compound & symmetry & case & method & remark & result \\
\hline
CoSi2 & Fm-3m & F migration by the interstitial mechanism & PBEsol on rescaled r²SCAN geometries & not checked against measurements; reaching this path from the most stable site may cost more & migration barrier for diffusion in three dimensions (without zero-point energy) 1.42 eV; migration barrier for diffusion in three dimensions (with zero-point energy from r2SCAN) 1.41 eV \\
(0001) face of β-Si$_3$N$_4$ bearing 6.0 OH and 6.0 NH per 100 Å² & - & reaction O-H* + InMe3 → O-InMe2* + CH4 (first ligand exchange), 1.50 nm² cell & r²SCAN+rVV10 & one edge is a state of the slab's back & lowest unoccupied level of the slab (after the step, with any gaseous product gone, relative to vacuum) -1.74 eV \\
Al(CH$_3$)$_2$ adsorbate on the NiAl(110) slab with mixed Al–Ni termination and a pre-existing adlayer of 3.2 PF$_3$ units per nm² & - & 0.94 nm² cell & rev-vdW-DF2 & - & shortest bond from adsorbate Al to surface Ni 2.46 Å; shortest bond from adsorbate Al to surface Al 2.90 Å; longest Al-C bond length within the adsorbate 1.98 Å; longest C-H bond length within the adsorbate 1.10 Å \\
RC for the gas-phase protolysis WO$_2$Cl$_2$ + (CH$_3$)$_3$CNH$_2$ → WO$_2$((CH$_3$)$_3$CNH)Cl + HCl & - & singlet & PBE0-D3(BJ)//ωB97X-D3(BJ) & not checked against measurements & enthalpy at 298 K relative to the separated reactants -97.1 kJ/mol \\